First-principles data

Crystal; Case; Theory; Remark; (+2/0) charge transition level below the conduction band minimum, after any downhill hop in each charge state [eV]
O vacancy in a-InGaZnO₄ (quench rate 270 K/ps); averaged over sites; DD-PBE0; "a learned potential made the glass; not checked against measurements; some of its traps are shallow in r2SCAN, and may ionise in a larger cell"; 0.27